{"compound": "BrSSb", "space_group": "Pnma", "method": "r2SCAN+rVV10 with independent particles and r2SCAN+rVV10's gap, at long wavelengths", "zero-frequency birefringence at the independent-particle level": 0.472, "independent-particle refractive index in the long-wavelength limit": 2.96}